Calculated properties

Sr4BiMoH4 (Cmmm) by PBEsol+DMFT -> largest long-lived d-shell local moment in the paramagnetic state 4.419 μ_B, largest instantaneous d-electron local moment 4.477 μ_B
orthorhombic Ni4Fe (Immm), (100) in-plane biaxial strain of -1.5% by PBEsol+DMFT -> largest long-lived d-shell local moment in the paramagnetic state 2.328 μ_B, largest instantaneous d-electron local moment 2.639 μ_B
monoclinic Ta2Cr2C3 (C2/m), (010) in-plane biaxial strain of +1% by PBEsol+DMFT -> largest long-lived d-shell local moment in the paramagnetic state 0.250 μ_B, largest instantaneous d-electron local moment 1.902 μ_B, ratio of the quasiparticle effective mass to the band mass 1.206
cubic Cd3Nb (Pm-3m), lattice parameters set to NbIr3 values by PBEsol+DMFT -> largest long-lived d-shell local moment in the paramagnetic state 0.111 μ_B, largest instantaneous d-electron local moment 1.758 μ_B, ratio of the quasiparticle effective mass to the band mass 1.123
orthorhombic iron antimonate (Cmmm) by PBEsol+DMFT -> largest long-lived d-shell local moment in the paramagnetic state 4.720 μ_B, largest instantaneous d-electron local moment 4.746 μ_B
tetragonal Sn2Ti (I4/mcm) by PBEsol+DMFT -> largest long-lived d-shell local moment in the paramagnetic state 0.236 μ_B, largest instantaneous d-electron local moment 1.673 μ_B, ratio of the quasiparticle effective mass to the band mass 1.198
cubic GaCoHfMg (F-43m), lattice parameters set to MgHfRhGa values by PBEsol+DMFT -> largest long-lived d-shell local moment in the paramagnetic state 0.740 μ_B, largest instantaneous d-electron local moment 1.557 μ_B, ratio of the quasiparticle effective mass to the band mass 2.187
Nb3Ir (Pm-3n) by PBEsol+DMFT -> largest long-lived d-shell local moment in the paramagnetic state 0.083 μ_B, largest instantaneous d-electron local moment 1.720 μ_B, ratio of the quasiparticle effective mass to the band mass 1.088
Heusler SnCo2Sc by PBEsol+DMFT -> largest long-lived d-shell local moment in the paramagnetic state 0.493 μ_B, largest instantaneous d-electron local moment 1.434 μ_B, ratio of the quasiparticle effective mass to the band mass 2.056
tetragonal Bi2Mn2Sr (I4/mmm), under 0.5 GPa pressure by PBEsol+DMFT -> largest long-lived d-shell local moment in the paramagnetic state 4.693 μ_B, largest instantaneous d-electron local moment 4.728 μ_B
rhombohedral Pt2PdSb2 (R-3m), uniaxially strained by +1% along [1-100] by PBEsol+DMFT -> largest long-lived d-shell local moment in the paramagnetic state 0.000 μ_B, largest instantaneous d-electron local moment 0.710 μ_B, ratio of the quasiparticle effective mass to the band mass 1.006
cubic TaCrSrBaO6 (F-43m), under 8 GPa pressure by PBEsol+DMFT (remark: not the ground state) -> largest long-lived d-shell local moment in the paramagnetic state 2.875 μ_B, largest instantaneous d-electron local moment 3.030 μ_B
orthorhombic TiZrSi (Ima2) by PBEsol+DMFT -> largest long-lived d-shell local moment in the paramagnetic state 0.114 μ_B, largest instantaneous d-electron local moment 1.633 μ_B, ratio of the quasiparticle effective mass to the band mass 1.102
tetragonal AgPdPtHf (I-4m2) by PBEsol+DMFT -> largest long-lived d-shell local moment in the paramagnetic state 0.019 μ_B, largest instantaneous d-electron local moment 0.761 μ_B, ratio of the quasiparticle effective mass to the band mass 1.004
Cu2CrS4 (I-42m), at 4 GPa by PBEsol+DMFT -> largest long-lived d-shell local moment in the paramagnetic state 0.034 μ_B, largest instantaneous d-electron local moment 1.847 μ_B
tetragonal ZnTiMg (P4/nmm) by PBEsol+DMFT -> largest long-lived d-shell local moment in the paramagnetic state 0.218 μ_B, largest instantaneous d-electron local moment 1.722 μ_B, ratio of the quasiparticle effective mass to the band mass 1.193
tetragonal Cu2RhIr (P4mm) by PBEsol+DMFT -> largest long-lived d-shell local moment in the paramagnetic state 0.118 μ_B, largest instantaneous d-electron local moment 1.257 μ_B, ratio of the quasiparticle effective mass to the band mass 1.071
tetragonal AlRh2B2 (I4/mmm) by PBEsol+DMFT -> largest long-lived d-shell local moment in the paramagnetic state 0.057 μ_B, largest instantaneous d-electron local moment 1.212 μ_B, ratio of the quasiparticle effective mass to the band mass 1.069
tetragonal RhMnCaP2 (I-4m2), uniaxially strained by +0.5% along [100] by PBEsol+DMFT -> largest long-lived d-shell local moment in the paramagnetic state 0.431 μ_B, largest instantaneous d-electron local moment 1.972 μ_B, ratio of the quasiparticle effective mass to the band mass 1.357
tetragonal Zn2TiSi (P4/mmm) by PBEsol+DMFT -> largest long-lived d-shell local moment in the paramagnetic state 0.118 μ_B, largest instantaneous d-electron local moment 1.694 μ_B, ratio of the quasiparticle effective mass to the band mass 1.143
orthorhombic RhZrSi (Pnma) by PBEsol+DMFT -> largest long-lived d-shell local moment in the paramagnetic state 0.051 μ_B, largest instantaneous d-electron local moment 1.209 μ_B, ratio of the quasiparticle effective mass to the band mass 1.036
cubic SnGaNi (F-43m) by PBEsol+DMFT -> largest long-lived d-shell local moment in the paramagnetic state 0.019 μ_B, largest instantaneous d-electron local moment 0.953 μ_B, ratio of the quasiparticle effective mass to the band mass 1.084
tetragonal IrNb (P4/mmm), (110) in-plane biaxial strain of -1.6% by PBEsol+DMFT -> largest long-lived d-shell local moment in the paramagnetic state 0.069 μ_B, largest instantaneous d-electron local moment 1.714 μ_B, ratio of the quasiparticle effective mass to the band mass 1.074
D03 GaFe3, +2.25% shear, axes [001] and [110] by PBEsol+DMFT -> largest long-lived d-shell local moment in the paramagnetic state 2.351 μ_B, largest instantaneous d-electron local moment 2.630 μ_B
cubic CuCoRhTa (F-43m) by PBEsol+DMFT -> largest long-lived d-shell local moment in the paramagnetic state 0.121 μ_B, largest instantaneous d-electron local moment 1.444 μ_B, ratio of the quasiparticle effective mass to the band mass 1.218
VMnAl (I4mm) by PBEsol+DMFT -> largest long-lived d-shell local moment in the paramagnetic state 0.281 μ_B, largest instantaneous d-electron local moment 1.899 μ_B, ratio of the quasiparticle effective mass to the band mass 1.358
tetragonal Pt2CoCr (P4/mmm) by PBEsol+DMFT -> largest long-lived d-shell local moment in the paramagnetic state 3.438 μ_B, largest instantaneous d-electron local moment 3.708 μ_B
Mo2RhNi (Pmmm) by PBEsol+DMFT -> largest long-lived d-shell local moment in the paramagnetic state 0.129 μ_B, largest instantaneous d-electron local moment 1.766 μ_B, ratio of the quasiparticle effective mass to the band mass 1.266
Fe2Ni4MgHgN2 (I4/mmm) by PBEsol+DMFT -> largest long-lived d-shell local moment in the paramagnetic state 2.063 μ_B, largest instantaneous d-electron local moment 2.421 μ_B
trigonal CuSrO6I (P312), uniaxial ε_[1-100] = +1.5%, ε_⊥ = 0 by PBEsol+DMFT -> largest long-lived d-shell local moment in the paramagnetic state 1.590 μ_B, largest instantaneous d-electron local moment 1.679 μ_B
Ti2PtNiGe2 (R3m), -2% uniaxial strain along [0001] by PBEsol+DMFT -> largest long-lived d-shell local moment in the paramagnetic state 0.064 μ_B, largest instantaneous d-electron local moment 1.602 μ_B
cubic Ni3ZrB (Pm-3m) by PBEsol+DMFT -> largest long-lived d-shell local moment in the paramagnetic state 0.100 μ_B, largest instantaneous d-electron local moment 1.037 μ_B, ratio of the quasiparticle effective mass to the band mass 1.273